Calculated properties

Q: What does r²SCAN give for Ca3YbN (space group R3m)?
A: The computed band gap is 0.00 eV.

Task: estimate the r²SCAN result for HfNbSb (space group Pnma).
Answer: net magnetic moment 0.00 μB/atom